DFT results

At the r²SCAN+rVV10 level, CaB$_2$C$_2$ [I4/mcm] shows a bulk modulus B of 145 GPa.
At the r²SCAN+rVV10 level, Y$_2$Mg$_3$P$_4$ (yttrium magnesium phosphide) [P3m1] shows a volume of 20.8 Å³/atom.
At the r2SCAN level, Y$_2$C$_3$Se [C2/m] shows an E$_{form}$ of -0.85 eV per atom.
According to r²SCAN+rVV10, CmPS$_3$ [P$\bar{1}$] has a mass density of 5.19 g/cm³, a formation energy ΔE$_{cp}$ relative to the most competing phases of 88 meV atom⁻¹ and an atomization energy per atom of 4.61 eV per atom.
At the r2SCAN level, SiP2O7 [C2] shows an E$_{form}$ of -2.46 eV per atom.
According to r2SCAN, Zn$_5$Fe$_5$GaGeS$_{16}$ (0 1 0) [P1] (remark: may be polar) has an E$_{surf}$ of 0.31 J/m2.
According to r²SCAN+rVV10, Sc2Ge2NF13 [P-1] has a net spin moment of 0.00 μB/atom.
According to r2SCAN, PdAl2O4 [Imma] has a volume of 10.2 Å³/atom.
According to PBEsol+DMFT at 600 K with a fixed double counting, Mo$_2$MnB$_2$ (molybdenum manganese boride) [P4/mbm] (double counting: fixed, kelvin: 600) has a DMFT magnetic-ion character of the band-edge states (lesser of the two edge values, 0 if there is no gap or a broad band defines it) of 0.00 %.
According to r2SCAN, Sr$_3$Y$_2$Ge$_3$O$_{12}$ [Ia$\bar{3}$d] has an E$_{form}$ of -2.90 eV per atom.
According to r²SCAN+rVV10, Ta2S5 [C2/c] has a theoretical bandgap of 0.14 eV.
According to r²SCAN+rVV10, Ba2Sr2BiSbTe [P212121] has a mass density of 5.57 g/cm³, a formation energy ΔE$_{cp}$ relative to the most competing phases of 10 meV atom⁻¹ and an atomization energy per atom of 3.80 eV per atom.
According to r2SCAN, Ag$_2$GaAlS$_4$ (silver gallium aluminum sulfide) [I$\bar{4}$] has a net spin moment of 0.00 μB/atom.
At the r2SCAN level, GaTa$_3$N$_6$ (gallium tantalum nitride) [P$\bar{1}$] shows a volume of 14.1 Å³/atom.
According to HSE06, Cs2Mn3S4 [Ibam] has a theoretical bandgap of 3.47 eV.
According to r2SCAN, Y2Zr2O7 [P-1] has a bulk modulus B of 174 GPa.
At the r²SCAN+rVV10 level, Cu$_2$Zn$_3$S$_4$ (copper zinc sulfide) [P4$_1$2$_1$2] shows a theoretical smallest direct gap of 1.16 eV.
At the r2SCAN level, Ti$_7$Ru$_6$Os$_3$Sb$_4$ (titanium ruthenium osmium antimonide) [R3m] shows an E$_{form}$ of -0.68 eV per atom.
According to PBEsol, intermetallic Ti$_4$Mn$_4$Al [R$\bar{3}$] has a rigidity modulus of 64 GPa and an E-modulus of 171 GPa.
According to r2SCAN, a (10$\bar{1}$0) slab of Ti$_5$FeSb$_3$ (titanium iron antimonide) [P6$_3$/mcm] has a work function φ of 4.33 eV.
According to r2SCAN, MnCoGe [P4/nmm] has a net spin moment of 0.00 μB/atom. In the lab, MnCoGe (TiNiSi type, Pnma) shows a saturation moment per atom of 1.38 μB (approximate).
According to r²SCAN+U, Al3VO6 [R3] has a net spin moment of 0.00 μB/atom.
According to PBEsol, Sr$_3$Fe$_4$O$_9$ (strontium iron oxide) [Pm] has an E$_{form}$ of -1.84 eV per atom.
At the r2SCAN level, Ru$_2$Nb$_2$O$_5$ (ruthenium niobium oxide) [P2$_1$/m] shows an E$_{form}$ of -2.06 eV per atom.
According to r2SCAN, ZrBe2C2 [P-3m1] has a volume of 9.4 Å³/atom.
At the r2SCAN level, Fe$_2$CuGe (iron copper germanide) [P6$_3$/mmc] shows a maximum local moment m$_{max}$ of 2.82 μB, a net magnetization of 1.22 T, a magnitude of the spin polarisation of the Fermi-level density of states of 3 % and an energy change from FM to the most stable non-FM ordering of 24 meV per magnetic atom.
According to r2SCAN, a (30$\bar{3}$2) slab of V$_3$Co$_3$GaGe$_2$ (vanadium cobalt gallium germanide) [P$\bar{6}$2m] has an E$_{surf}$ of 1.92 J/m2.
At the SCAN level, MgSiO3 [Fddd] shows an E$_{form}$ of -2.91 eV per atom. As measured, Mg2Si2O6 (enstatite, Pbca) has a formation enthalpy of -3089.4 kJ/mol (298 K).
At the r2SCAN level, MgTi$_7$O$_{12}$ (magnesium titanium oxide) [C2/c] shows a volume of 10.6 Å³/atom.
According to r²SCAN+rVV10, La$_5$Sb$_4$P [I4/m] has an E$_{form}$ of -1.55 eV per atom.
At the HSE06 level, Sr2TiGeO6 [I41/amd] shows a theoretical smallest direct gap of 3.98 eV and a theoretical band gap with SOC of 3.96 eV.
According to rev-vdW-DF2, PdSiS$_3$ [Pbam] (spin-restricted) has a volume of 21.1 Å³/atom.